| Crystal | Symmetry | Method | Formation energy [eV per atom] |
|---|---|---|---|
| GeSb₂Po₂Te₂ | R-3m, no. 166 | r²SCAN+rVV10 | -0.1 |
| Be(SCN)2 | P-4m2 | r²SCAN+rVV10 | -0.1 |
| LaZr₃N₅ (lanthanum zirconium nitride) | R3, no. 146 | DFT (r2SCAN) | -1.6 |
| ordered In₀.₅Ga₁.₅S₃ | P-31m, no. 162 | r²SCAN+rVV10 | -0.8 |
| Li₂V(PO₄)F₂ | Pnma, no. 62 | r²SCAN+U | -2.8 |
| Na2Ni3Mn2Sn2O10 | P-1 | DFT (r2SCAN) | -1.6 |
| AgAsSe₃ | Pbca, no. 61 | r²SCAN+rVV10 | -0.1 |
| Gd₂UO₆ (gadolinium uranium oxide) | Immm, no. 71 | DFT (r2SCAN) | -3.7 |